DFT results

- CuInSe₂(110) on a GaAs(110) substrate: r²SCAN+rVV10 with HSE06 band edges VBO (film − the substrate) -0.277 eV, CBO (film − the substrate) -0.841 eV
- P63/mmc InSe(0001) on P-3m1 La2O2Se(0001), fit 2: r²SCAN+rVV10 work of separation 0.295 J m⁻², shortest interfacial contact distance 3.12 Å, potential step due to the interface dipole 0.205 eV
- Sm₂O₂S(0001) on a Ta₃N₅(001) substrate: r²SCAN+rVV10 with HSE06 band edges (remark: 4f levels left out) VBO (film − the substrate) -0.615 eV, CBO (film − the substrate) 1.08 eV
- junction between BaHf₀.₅Ge₀.₅O₃ and BaSn₀.₅Ti₀.₅O₃ grown on Ba₀.₅Pb₀.₅Sn₀.₅Ti₀.₅O₃(001): a dielectric-dependent hybrid with spin–orbit coupling VBO (first layer − the second layer) -0.0588 eV, calculated band gap of the first layer 6.33 eV, calculated band gap of the second layer 4.89 eV
- VN/GaAs(110) interface: r²SCAN with HSE06 band edges (remark: this method failed a lab check: a barrier's change between two contacts on one III–V crystal; this method failed a lab check: a barrier's change between two nitrides or other such compounds on Si or Ge) electron Schottky barrier 0.675 eV, hole Schottky barrier 0.550 eV
- amorphous Al₂O₃–Pt₃Hf interface: r²SCAN with HSE06 band edges (remark: a learned potential made the glass; doubtful) hole Schottky barrier 3.48 eV
- Cu(111)/BaPdS₂(010): r²SCAN+rVV10 (remark: this method failed a lab check: work of separation) work of separation 0.964 J m⁻²
- R-3m LiCoO2(10-14) on Fd-3m Si(110), fit 3: r²SCAN+rVV10 work of separation 2.08 J m⁻², shortest interfacial contact distance 1.71 Å, potential step due to the interface dipole -0.844 eV
- interface between Co(0001) and polar orthorhombic hafnia-structured ZrO₂(210): r²SCAN+rVV10 (remark: this method failed a lab check: a work of adhesion's change between two substrates) work of separation 1.37 J m⁻², W_adh (upper limit 2 × metal surface energy) 1.37 J m⁻², angle of contact 117 ° [experiment: Co on ZrO2: work of adhesion = 1.26 J/m² (liquid metal, in Ar + H2, sessile drop contact angle)]
- Fm-3m ZrO2(111) on Pnma SrV2O6(001), fit 3: r²SCAN+rVV10 work of separation 1.30 J m⁻², shortest interfacial contact distance 2.13 Å, potential step due to the interface dipole 0.201 eV
- InP(110) on a B(112̄0) substrate: r²SCAN+rVV10 with HSE06 band edges VBO (film − the substrate) -0.984 eV, CBO (film − the substrate) -1.66 eV
- Ni2Si on Ga2AsP(001): r²SCAN with HSE06 band edges (remark: this method failed a lab check: a barrier's change between two contacts on one III–V crystal; this method failed a lab check: a barrier's change between two nitrides or other such compounds on Si or Ge) electron Schottky barrier 1.15 eV, hole Schottky barrier 0.653 eV
- rock-salt NbN(100)/CaPtO₃(011): r²SCAN+rVV10 shortest interfacial contact distance 2.01 Å, potential step due to the interface dipole -2.08 eV
- CuZn(110) on HfO2(210) (polar orthorhombic hafnia structure): r²SCAN+rVV10 (remark: this method failed a lab check: a work of adhesion's change between two substrates) work of separation 1.12 J m⁻², W_adh (upper limit 2 × metal surface energy) 1.12 J m⁻², angle of contact 108 °
- amorphous Al₂O₃–FeTc interface: r²SCAN with HSE06 band edges (remark: a learned potential made the glass; doubtful) hole Schottky barrier 4.01 eV
- I4/mcm W2B(101) on R-3m Bi2Se3(0001): r²SCAN+rVV10 (remark: this method failed a lab check: work of separation) work of separation 2.03 J m⁻²
- VAs₂ (vanadium diarsenide) in #12, (201̄) face: DFT-r2SCAN work function φ 5.0 eV
- FeS₂(100) on a SmSF(001) substrate: r²SCAN+rVV10 with HSE06 band edges (remark: 4f levels left out) VBO (film − the substrate) 0.826 eV, CBO (film − the substrate) 1.03 eV
- Ca(111)/HfSiO₄(100): r²SCAN+rVV10 (remark: this method failed a lab check: work of separation) work of separation 1.37 J m⁻²
- cubic HfO₂(111)/ZnO(0001)A, fit 2: r²SCAN+rVV10 work of separation 2.06 J m⁻², shortest interfacial contact distance 1.94 Å, potential step due to the interface dipole -0.675 eV
- SiC(110) (F4̄3m) on a SrTiO₃(110) substrate: r²SCAN+rVV10 with HSE06 band edges VBO (film − the substrate) 2.31 eV, CBO (film − the substrate) 1.20 eV
- AgInO₂(011̄2) on a TiO₂(100) (P4₂/mnm) substrate: r²SCAN+rVV10 with HSE06 band edges VBO (film − the substrate) 1.10 eV, CBO (film − the substrate) -0.655 eV
- BL Pt₂SbTe₂: r²SCAN+rVV10 out-of-plane interlayer stiffness 86.4 GPa/nm, shear stiffness 49.3 GPa/nm, vdW gap between facing atomic planes 2.61 Å
- Mn₃FeP₄ in #6: DFT-r2SCAN density ρ 5.93 g/cm3, signed distance to the hull of all other phases (positive above) 4 meV/atom, atomization energy per atom 4.01 eV/atom, N(E_F) 0.36 per eV per atom